bare monoclinic-phase HfO<sub>2</sub> (001) substrate, C atom (bonded to 3 H and C) of intact adsorbed EtOH, surface concentration Γ = 0.95 nm⁻²; r2SCAN+rVV10 (remark: the surface is metastable, as it has a lower form; at best metastable, as a reacted form is lower); d_C-H 1.09 Å; bond length d(C-C) 1.51 Å; z coordinate relative to the highest non-hydrogen atom of the slab without adsorbate 2.7 Å
(110) MgF<sub>2</sub>, ligand transfer F* + SiCl2(CH3)2 → Cl* + SiFCl(CH3)2, which hands Cl to a top Mg atom (originally bonded to 5 F), surface area of 1.58 nm² per cell; transition-state theory on ωB97M-V//r2SCAN+rVV10 (remark: r2SCAN+rVV10 missed its lab check on barriers); log10 of the reaction rate per free site (s⁻¹) from the gas at 1 Torr and 150 °C 1.0; log10 of the reaction rate per free site (s⁻¹) from the gas at 1 Torr and 250 °C 0.9; log10 of the reaction rate per free site (s⁻¹) from the gas at 1 Torr and 350 °C 0.8; log10(k/s⁻¹) from the adsorbed state at 150 °C 1.3; log10(k/s⁻¹) from the adsorbed state at 250 °C 3.4; log10(k/s⁻¹) from the adsorbed state at 350 °C 4.7